{"compound": "reaction Ru(dmpd)2* → Ru(dmpd)* + dmpd* on Ru(0001) precovered with 0.6 dmpd per nm²", "system": "1.59 nm² cell, dmpd: 2,4-dimethylpentadienyl", "method": "rev-vdW-DF2", "remark": "this method missed its lab check on clean surfaces' barriers; the path may rise further; any barrier to entering the layer is left out; only an estimate, as no saddle converged", "transition-state energy relative to the gas-phase reactant [eV]": -0.07}
{"compound": "reaction Ir(MeCp)(chd)* → Ir(chd)* + (MeCp)* on Ir(211) precovered with 7.7 NH per nm²", "system": "1.82 nm² cell, chd: 1,3-cyclohexadiene", "method": "RPBE//rev-vdW-DF2", "remark": "the barrier may be far too high, as the path may not begin at the reactant's lowest pose", "transition-state energy relative to the gas-phase reactant [eV]": 2.49}
{"compound": "bond scission CH₃CH(CH₃)OH(a) → CH₃C(CH₃)OH(a) + H(a) on Mo(110) with an ethylbenzene adlayer of 1.7 molecules/nm²", "system": "1.75 nm² cell, PhEt: ethylbenzene", "method": "optB88-vdW//rev-vdW-DF2", "remark": "the same calculation in rev-vdW-DF2 missed its lab check on clean surfaces' barriers; the search may have missed a lower arrangement of the layer; any barrier to entering the layer is left out", "transition-state energy relative to the gas-phase reactant [eV]": 0.13}